First-principles data

We ran ωB97M-V/SMD//B3LYP-D4 on the second transition state in the aqueous cleavage of the Si-O bond of Si(OH)2F-OSiH3 (a cluster model of SiO2) by F⁻ with NH4⁺ (3 further explicit waters, etchant at 1 mol/L, its parts already together, associative path; at this point: Si-O breaks) and found that its WBI of the Si–O bond to the leaving group is 0.14, its IAO charge on the central Si atom is 2.01 e and its IAO atomic charge on the departing O atom is -1.03 e.